{"compound": "an N vacancy near the interface of Si3N4 on the polar faces of GaN", "system": "1.2 Å into the amorphous Si3N4 from interface 1, the Ga face, (0001), of GaN against Si3N4, at a site bonded to 1 Ga + 2 Si", "method": "HSE", "remark": "one site in one model", "net spin moment (charge state +1) [μB]": 0.00, "shortest distance across the vacancy, Si-Ga (charge state +1) [Å]": 2.87}